r²SCAN+rVV10 gives ZrCp(NMe2)3 adsorbed on hydroxylated hexagonal La2O3(0001), with 10.0 OH per nm² (undissociated, 0.83 molecules/nm²) (remark: one of several forms of this termination; the surface is metastable, as it has a lower form) a deformation energy of the surface of 0.52 eV, a deformation energy of the adsorbate of 1.18 eV, an interaction energy between the deformed adsorbate and the deformed surface of -3.00 eV and a non-local dispersion part of the adsorption energy of -0.90 eV.

DFT-PBEsol gives polar orthorhombic (Pca21) HfO2 with Gd on 12.5% of the cation sites, Ti on 6.25% of the cation sites and compensating vacancies on 3.12% of the O sites (stress-free, one quasi-random Hf26Gd4Ti2O62 cell, uniform polarization reversal with oxygen crossing the cation planes, through Pbcm) (remark: the same calculation in r2SCAN+rVV10 missed its lab check; the polar phase is strongly distorted; real films switch at far lower fields) an intrinsic switching field from the maximum slope of the energy path, forward of 16.3 MV/cm and an ideal coercive field from the steepest point of the switching energy profile, backward of 25.9 MV/cm.

PBEsol on r²SCAN geometries predicts that Ti substituting for Al at the (110) antiphase boundary in RhAl (Pm-3m) (displacement vector 1/2[1-11], after lateral displacement from the ideal structure) (remark: not checked against measurements) has a segregation energy at the site closest to the fault plane (negative = bound) of -0.320 eV.

r²SCAN on r²SCAN+rVV10 geometries predicts that a T-phase (P42/nmc) ZrO2 (110) film with 6 layers of metal ions and vacuum on both sides (1 oxygen per 26 Å² of each face exchanged for 2 fluorine apiece, indices for lattice parameters 3.6, 3.6 and 5.2 Å) (remark: not checked against measurements) has a bulk energy of the parent phase with respect to monoclinic P21/c bulk of 79.8 meV per cation.

DFT (LDA) predicts that polar orthorhombic (Pca21) HfO2 with Ga on 12.5% of the cation sites and Ta on 12.5% of the cation sites (stress-free, one quasi-random Hf24Ga4Ta4O64 cell, single domain, axis 1 the long one and 3 along the polarization as counted from fluorite) (remark: not checked against measurements; uncertain, as one strain is very soft; functionals disagree widely) has a piezoelectric charge coefficient (d33) of -2.2 pm/V.

PBEsol ΔSCF on HSE06 geometries predicts that an Al atom (bonded to 4 O at 1.68 to 1.89 Å; 1.9 Å from the defect's centre; 0.9 Å into the amorphous Al2O3 from the interface) at an O vacancy (charge +2; 1.2 Å into the amorphous Al2O3 from the interface) in a stack of a-Al2O3 on a-SiO2 (remark: atoms' shifts narrowly missed their lab check; one small model of the interface; includes a wider rearrangement of the stack; the frozen core made Al's shifts 12% off in test molecules) has an Al 2p core-level shift with respect to the mean binding energy in the interior of a-Al2O3 without the defect of 2.11 eV, an initial-state (IS) core-level shift ΔEIS of Al 2p, with the mean binding energy inside the defect-free amorphous Al2O3 taken as zero of 2.00 eV and a screening contribution to the Al 2p binding-energy shift with respect to the average inside the a-Al2O3 without the defect of 0.11 eV.

HSE06 on r²SCAN geometries gives an In atom (bonded to 5 O; 3.25 Å from the defect) at an O vacancy holding one H (charge +1; as H on metal; the missing O was bonded to 2 In and 2 Zn; nearest metals Zn at 1.9 Å, In at 2.0 Å, In at 2.2 Å, Zn at 2.4 Å and Zn at 3.0 Å) in amorphous In-Ga-Zn oxide (In:Ga:Zn = 5:1:6) (remark: such values missed their lab check, which had only other elements; a learned potential made the glass) a ¹¹⁵In NMR quadrupolar coupling parameter C_Q of -161 MHz.

DFT-r2SCAN predicts that an O atom (bonded to 2 Ga and 1 Zn; 3.31 Å from the defect) at an O vacancy holding one H (charge -1; as H on metal; the missing O was bonded to 1 In, 1 Ga and 1 Zn; nearest metals Zn at 1.5 Å, Ga at 1.6 Å, In at 2.4 Å, Ga at 3.1 Å and Zn at 3.3 Å) in amorphous In-Ga-Zn oxide (In:Ga:Zn = 1:3:2) (remark: such values missed their lab check; a learned potential made the glass; the structure isn't a minimum in HSE06; metals trap two of the electrons, and in HSE06 such forms are almost never as stable as charge +1) has a NQCC C_Q for ¹⁷O of 5.18 MHz and an electric-field-gradient (EFG) asymmetry η of 0.45.

RPBE//r²SCAN+rVV10 gives the etch step (*O)3Ge(OH) + HF(g) → (*O)3GeF + H2O(g) (HF replacing OH; Ge in place of the reacting Si atom) on OH-terminated SiO2(101) (α-cristobalite, single silanols, 4.9 OH nm⁻²) (1.63 nm² supercell) (remark: r2SCAN+rVV10 missed its lab check on barriers) a ΔE‡ relative to the adsorbed reactants of 1.04 eV, a barrier height relative to the separated reactants of 0.66 eV and a reverse activation energy relative to the adsorbed products of 1.25 eV.

transition-state theory on optB88-vdW//r²SCAN+rVV10 gives the reaction Hf(MeCp)2Me(OMe) → Hf(MeCp)2(OMe)* + Me* (Hf(MeCp)2Me(OMe) = methoxo(methyl)bis(methylcyclopentadienyl)hafnium) at a full inhibitor layer of butanal (bound by butanal → C4H7O* + ½ H2; 3.8 per nm²) on pristine Ru(0001) (surface cell area 1.57 nm², p = 10 Pa) (remark: not checked against measurements; a product has no bond to the surface, and might desorb; the product can fall back, so it assumes a further step that takes 1 s; with estimated vibrations) a log10(net TOF / s⁻¹) at 150 °C, without competing reactions of -15.0, a log10(net TOF / s⁻¹) at 250 °C, without competing reactions of -15.5 and a log10(net TOF / s⁻¹) at 350 °C, without competing reactions of -15.8.

RPBE//rev-vdW-DF2 predicts that the surface step BHOC(CH3)(CHC(CH3)(O))* → BOC(CH3)(CHC(CH3)(O))* + H* on the Ni(111) surface (remark: not checked against measurements) has a surface reaction energy ΔE, each adsorbate in its own cell of -0.11 eV.

ωB97M-V without VV10//ωB97X-D3(BJ) predicts that gaseous Nb(NtBu)(OH)2 (name: (tert-butylimido)dihydroxoniobium) has a net dipole moment of 1.04 D.

RPBE//rev-vdW-DF2 predicts that the reaction Ni(CO)4* → Ni(CO)3* + CO* on Ni/Si-terminated NiSi(111) precovered with 5.2 Si per nm² (1.16 nm² cell) (remark: the surface itself rearranges; an adsorbed state may be short-lived; the barrier may be far too high, as the top wasn't joined to the reactant; no saddle, as the path falls straight to the products; the reactant is unbound in this method, so this means little; the top lies below the separated reactants or products) has a barrier along the proposed path, relative to the adsorbed reactant of -0.79 eV.

transition-state theory on r²SCAN+rVV10 predicts that the reaction MoOCl4 → MoOCl3* + Cl* at a full inhibitor layer of butanethiol (bound by BuSH → C4H9S* + ½ H2; 5.6 per nm²) on clean TiN (100) facet (surface cell area 1.78 nm², p = 10 Pa) (remark: not checked against measurements; from a constrained structure, not a true saddle; its electronic state is in doubt; other bonds change too; the adsorbed precursor is ionized, so this holds only at about one per cell; the inhibitors move aside, over an unknown barrier; the product can fall back, so it assumes a further step that takes 1 s; the reference layer relaxed to a lower form; with estimated vibrations) has a log10(net TOF / s⁻¹) at 250 °C, without competing reactions of -14.3, a log10(net TOF / s⁻¹) at 400 °C, without competing reactions of -14.0 and a log10(net TOF / s⁻¹) at 550 °C, without competing reactions of -14.1.

PBE0-D3(BJ) gives the gas-phase reaction GaH → Ga + H a R(Ga-H_LG) in the reactant, LG = leaving group of 1.674 Å, a sum of Wiberg-Mayer bond orders to the leaving ligand of 0.96, a relaxed force constant of the breaking bond of 145 N/m, a sum of Bader atomic charges over the leaving ligand in the reactant of -0.51 e and an electronic dissociation energy to unrelaxed fragments of 275 kJ/mol.

DFT-PBEsol gives the band of the symmetric Hf-Cl stretch of Cl bonded to Hf (one mode per cell) at the reacting site after the step Si-H* + HfCl4 → Si-HfCl3* + HCl on H–Si(100)(2×1) with one Si–H bond per dimer atom (1.2 nm² supercell) (remark: the product may have lower forms) a harmonic wavenumber of 374 cm-1.